Simulation summary

Calculations on tetragonal InMo8Na in P4/nmm with r²SCAN+rVV10 yield a magnetic moment of 0.00 μB/atom.

Calculations on monoclinic PtNiCo in P2/m with DFT (r2SCAN) yield a magnetic moment of 1.06 μB/atom.

Calculations on rhombohedral Pt4Tc in R-3m with DFT (r2SCAN) yield a magnetic moment of 0.00 μB/atom.

Calculations on cubic BeNiCoSi in F-43m with DFT (r2SCAN) yield a magnetic moment of 0.31 μB/atom.

With DFT (r2SCAN), we obtain for rhombohedral NbTlO3 in R3m a magnetic moment of 0.00 μB/atom.

Calculations on pyrite-type SnN2 with r²SCAN+rVV10 yield a magnetic moment of 0.00 μB/atom.

Calculations on KIr2PtGa4 in P4/mmm with DFT (r2SCAN) yield a magnetic moment of 0.00 μB/atom.

Calculations on monoclinic Ga6Ge2BiAs3 in Cm with DFT (r2SCAN) yield a magnetic moment of 0.00 μB/atom.